DFT-PBEsol gives a Σ17 (334)/[1-10] symmetrical tilt boundary in FCC Cu (remark: not checked against measurements; a lower structure may exist; may depend on the cell's size) a work of separation of the interface of 2.98 J m⁻². rev-vdW-DF2 predicts that the elementary step Ta(NH2)Cl5(ad) → TaCl5(ad) + NH2(ad) on ε-TaN(10-11) terminated by N atoms (remark: this method puts whole depositions too far uphill) has an energy of reaction with all species adsorbed separately of -2.53 eV. hybrid DFT (HSE06) predicts that an Al dangling bond (backed by three N) near the interface of Si3N4 on the polar faces of Al0.25Ga0.75N (0.7 Å into the Al0.25Ga0.75N from interface 1, the metal face, (0001), of Al0.25Ga0.75N against Si3N4, Fermi level at the VBM of Al0.25Ga0.75N, against H2 molecules) (remark: one site in one model; not checked against measurements) has an E^f (q = +1), H-passivated site as reference of -1.86 eV, an E^f (q = 0), H-passivated site as reference of 1.34 eV and an E^f (q = -1), H-passivated site as reference of 5.34 eV. LAK on r2SCAN geometries predicts that an O atom (bonded to 1 In and 2 Ga; 3.91 Å from the defect) at an O vacancy (charge +2; the missing O was bonded to 1 In and 2 Ga; nearest metals Ga at 2.2 Å, In at 2.3 Å, Ga at 2.4 Å, Ga at 3.4 Å and Zn at 3.5 Å) in amorphous mixed oxide of indium, gallium and zinc in the atomic proportions 2:3:1 (remark: such values missed their lab check; a learned potential made the glass) has a C_Q(¹⁷O) of 3.15 MHz.